Computed values

Ba2Ga5Ge3 in Ibam by r2SCAN => imaginary dielectric function ε2 (interband only) at 3 eV 20, imaginary dielectric function ε2 (interband only) at 5 eV 6.5
PdY3Te2 in C2/m by r2SCAN+rVV10 => imaginary dielectric function ε2 (interband only) at 0.5 eV 54, imaginary dielectric function ε2 (interband only) at 0.75 eV 29, imaginary dielectric function ε2 (interband only) at 1 eV 15, imaginary dielectric function ε2 (interband only) at 1.25 eV 7.8, imaginary dielectric function ε2 (interband only) at 1.5 eV 5.0, imaginary dielectric function ε2 (interband only) at 2 eV 5.3
SrCuSn3 in Cmcm by r2SCAN => imaginary dielectric function ε2 (interband only) at 0.5 eV 56, imaginary dielectric function ε2 (interband only) at 0.75 eV 47, imaginary dielectric function ε2 (interband only) at 1 eV 32, imaginary dielectric function ε2 (interband only) at 1.25 eV 24, imaginary dielectric function ε2 (interband only) at 1.5 eV 22, imaginary dielectric function ε2 (interband only) at 2 eV 19
Pb3Y in Pm-3m by r2SCAN => imaginary dielectric function ε2 (interband only) at 0.5 eV 54, imaginary dielectric function ε2 (interband only) at 0.75 eV 43, imaginary dielectric function ε2 (interband only) at 1 eV 46, imaginary dielectric function ε2 (interband only) at 1.25 eV 43, imaginary dielectric function ε2 (interband only) at 1.5 eV 35, imaginary dielectric function ε2 (interband only) at 2 eV 20
PtIrRuTi in Pmmm by r2SCAN => imaginary dielectric function ε2 (interband only) at 0.5 eV 50, imaginary dielectric function ε2 (interband only) at 0.75 eV 29, imaginary dielectric function ε2 (interband only) at 1 eV 33, imaginary dielectric function ε2 (interband only) at 1.25 eV 29, imaginary dielectric function ε2 (interband only) at 1.5 eV 31, imaginary dielectric function ε2 (interband only) at 2 eV 45
Pt2Ni5Fe in I4/mmm by r2SCAN => imaginary dielectric function ε2 (interband only) at 0.5 eV 98, imaginary dielectric function ε2 (interband only) at 0.75 eV 71, imaginary dielectric function ε2 (interband only) at 1 eV 50, imaginary dielectric function ε2 (interband only) at 1.25 eV 41, imaginary dielectric function ε2 (interband only) at 1.5 eV 35, imaginary dielectric function ε2 (interband only) at 2 eV 26
Zn2Cu in C2/m by r2SCAN => imaginary dielectric function ε2 (interband only) at 0.5 eV 67, imaginary dielectric function ε2 (interband only) at 0.75 eV 21, imaginary dielectric function ε2 (interband only) at 1 eV 7.7, imaginary dielectric function ε2 (interband only) at 1.25 eV 3.8, imaginary dielectric function ε2 (interband only) at 1.5 eV 2.5, imaginary dielectric function ε2 (interband only) at 2 eV 6.4
SrPd4Ga6 in P-6m2 by r2SCAN => imaginary dielectric function ε2 (interband only) at 3 eV 8.2, imaginary dielectric function ε2 (interband only) at 5 eV 6.5
Nb2Ti2Hf in P21/m by r2SCAN => imaginary dielectric function ε2 (interband only) at 3 eV 16, imaginary dielectric function ε2 (interband only) at 5 eV 11
Au3NiMg4 in P4/mmm by r2SCAN => imaginary dielectric function ε2 (interband only) at 0.5 eV 71, imaginary dielectric function ε2 (interband only) at 0.75 eV 53, imaginary dielectric function ε2 (interband only) at 1 eV 38, imaginary dielectric function ε2 (interband only) at 1.25 eV 26, imaginary dielectric function ε2 (interband only) at 1.5 eV 24, imaginary dielectric function ε2 (interband only) at 2 eV 17
Mo2FeNi in P4/mmm by r2SCAN => imaginary dielectric function ε2 (interband only) at 3 eV 24, imaginary dielectric function ε2 (interband only) at 5 eV 11
GaTa5B2 in I4/mcm by r2SCAN => imaginary dielectric function ε2 (interband only) at 3 eV 14, imaginary dielectric function ε2 (interband only) at 5 eV 11
L10 PtPd by r2SCAN => imaginary dielectric function ε2 (interband only) at 0.5 eV 95, imaginary dielectric function ε2 (interband only) at 0.75 eV 65, imaginary dielectric function ε2 (interband only) at 1 eV 48, imaginary dielectric function ε2 (interband only) at 1.25 eV 38, imaginary dielectric function ε2 (interband only) at 1.5 eV 31, imaginary dielectric function ε2 (interband only) at 2 eV 19
Cu2NiMn in I-4m2 by r2SCAN => imaginary dielectric function ε2 (interband only) at 0.5 eV 5.9, imaginary dielectric function ε2 (interband only) at 0.75 eV 4.9, imaginary dielectric function ε2 (interband only) at 1 eV 17, imaginary dielectric function ε2 (interband only) at 1.25 eV 28, imaginary dielectric function ε2 (interband only) at 1.5 eV 23, imaginary dielectric function ε2 (interband only) at 2 eV 18
OsErB2 in Pnma by r2SCAN => imaginary dielectric function ε2 (interband only) at 0.5 eV 58, imaginary dielectric function ε2 (interband only) at 0.75 eV 27, imaginary dielectric function ε2 (interband only) at 1 eV 17, imaginary dielectric function ε2 (interband only) at 1.25 eV 15, imaginary dielectric function ε2 (interband only) at 1.5 eV 21, imaginary dielectric function ε2 (interband only) at 2 eV 20
ZnNi10P3 in P-3m1 by r2SCAN => imaginary dielectric function ε2 (interband only) at 0.5 eV 68, imaginary dielectric function ε2 (interband only) at 0.75 eV 60, imaginary dielectric function ε2 (interband only) at 1 eV 51, imaginary dielectric function ε2 (interband only) at 1.25 eV 39, imaginary dielectric function ε2 (interband only) at 1.5 eV 28, imaginary dielectric function ε2 (interband only) at 2 eV 19
ZnIrZr2 in Amm2 by r2SCAN => imaginary dielectric function ε2 (interband only) at 0.5 eV 104, imaginary dielectric function ε2 (interband only) at 0.75 eV 68, imaginary dielectric function ε2 (interband only) at 1 eV 42, imaginary dielectric function ε2 (interband only) at 1.25 eV 33, imaginary dielectric function ε2 (interband only) at 1.5 eV 32, imaginary dielectric function ε2 (interband only) at 2 eV 21
SrAg2In2 in C2/m by r2SCAN => imaginary dielectric function ε2 (interband only) at 3 eV 8.0, imaginary dielectric function ε2 (interband only) at 5 eV 4.4
In2Au4Ba in I4/mcm by r2SCAN => imaginary dielectric function ε2 (interband only) at 0.5 eV 46, imaginary dielectric function ε2 (interband only) at 0.75 eV 26, imaginary dielectric function ε2 (interband only) at 1 eV 14, imaginary dielectric function ε2 (interband only) at 1.25 eV 17, imaginary dielectric function ε2 (interband only) at 1.5 eV 19, imaginary dielectric function ε2 (interband only) at 2 eV 21
Mg8PdCu2 in C2/m by r2SCAN => imaginary dielectric function ε2 (interband only) at 0.5 eV 119, imaginary dielectric function ε2 (interband only) at 0.75 eV 51, imaginary dielectric function ε2 (interband only) at 1 eV 27, imaginary dielectric function ε2 (interband only) at 1.25 eV 20, imaginary dielectric function ε2 (interband only) at 1.5 eV 20, imaginary dielectric function ε2 (interband only) at 2 eV 16
Zn5Au4Ag2 in C2/m by r2SCAN => imaginary dielectric function ε2 (interband only) at 0.5 eV 143, imaginary dielectric function ε2 (interband only) at 0.75 eV 83, imaginary dielectric function ε2 (interband only) at 1 eV 51, imaginary dielectric function ε2 (interband only) at 1.25 eV 37, imaginary dielectric function ε2 (interband only) at 1.5 eV 23, imaginary dielectric function ε2 (interband only) at 2 eV 11
V2Ta2TiB6 in Cmmm by r2SCAN => imaginary dielectric function ε2 (interband only) at 3 eV 17, imaginary dielectric function ε2 (interband only) at 5 eV 11
Au2Cu5Pd4 in C2/m by r2SCAN => imaginary dielectric function ε2 (interband only) at 0.5 eV 37, imaginary dielectric function ε2 (interband only) at 0.75 eV 31, imaginary dielectric function ε2 (interband only) at 1 eV 30, imaginary dielectric function ε2 (interband only) at 1.25 eV 27, imaginary dielectric function ε2 (interband only) at 1.5 eV 23, imaginary dielectric function ε2 (interband only) at 2 eV 16
NiFe in P63/mmc by r2SCAN => imaginary dielectric function ε2 (interband only) at 0.5 eV 51, imaginary dielectric function ε2 (interband only) at 0.75 eV 45, imaginary dielectric function ε2 (interband only) at 1 eV 25, imaginary dielectric function ε2 (interband only) at 1.25 eV 19, imaginary dielectric function ε2 (interband only) at 1.5 eV 22, imaginary dielectric function ε2 (interband only) at 2 eV 18